* orthorhombic Sc2NiSb (Amm2, orthorhombic): PET-OMat-S (machine-learned potential) bulk modulus 88 GPa